Calculated properties

- A15 Mo3Pt (Pm-3n), -2% biaxial strain in the (001) plane: MACE-MPA-0 (machine-learned potential) strain energy 19.96 meV atom⁻¹, ⟨σ∥⟩ (tension positive) -10.65 GPa
- C6H8N2O2 (#14), at 2 GPa: r²SCAN+D3(BJ) electron band mass 2.40 mₑ
- O7 Pb1 Ti3 (#11), -1% uniaxial strain along [100]: PBEsol strain energy 0.714 meV atom⁻¹, axial stress under uniaxial loading (tensile positive) -1.800 GPa
- Mn1 Pd1 Sb4 (#10), spins up-up-down-down: HSE06 computed energy band gap 0.0 eV
- Hf1 P2 Sc1 (#123): HSE06 computed energy band gap 0.0 eV
- CH7N7O4 (#7), at 4.5 GPa: HSE06+D3 computed minimum vertical band gap 3.305 eV
- Ga2 S1 Te2 (#12), +1.2% shear strain between [001] and [010]: rev-vdW-DF2 electron band mass 0.28 mₑ
- wolframite InTaO4, +2% biaxial strain in the (010) plane: HSE06 strong-absorption onset (α = 10 μm⁻¹) 5.538 eV, R(589 nm) 12.35 %, index of refraction n for 589 nm light 2.084, extinction coefficient at 589 nm 0.000, index of refraction n for 193 nm light 3.060, extinction coefficient at 193 nm 0.959
- Ge5 Sn1 (#11), +1.5% biaxial strain in the (001) plane, other dimensions held: r²SCAN avg. NN distance rNN 2.510 Å, min. Sn–1NN distance 2.623 Å, maximum first-shell Sn–neighbour separation r_max 2.658 Å
- wurtz-stannite AgCd2GaS4, -4.5% biaxial strain in the (001) plane, other dimensions held: PBEsol hole effective mass (harmonic mean over directions) 0.384 mₑ, strain energy 47.36 meV atom⁻¹, ⟨σ∥⟩ (tension positive) -7.736 GPa
- Cr1 Ni9 Sc2 (#123): PBEsol electronic density of states near the Fermi level (within about 0.4 eV) 0.868 states/eV per atom, spin polarization near the Fermi level 28.27 %, maximum spin magnetic moment on a single atom 1.065 μ_B
- Al3 Cu2 Rh1 (#123): HSE06 electronic density of states near the Fermi level (within about 0.2 eV) 0.262 states/eV per atom
- La3CuZrS7 (P63), +2.4% biaxial strain in the (10-10) plane: HISS computed energy band gap 3.2 eV
- Hf4 Sc1 Tl5 (#123): TM (remark: doubtful: it includes the strain energy of another functional's geometry) formation energy from the elements 0.0 eV atom⁻¹
- MoClI3 (P63mc): B1WC magnetic moment 0.4 μB/atom
- Ge2 O3 Zn1 (#11): r²SCAN0 computed energy band gap 2.4 eV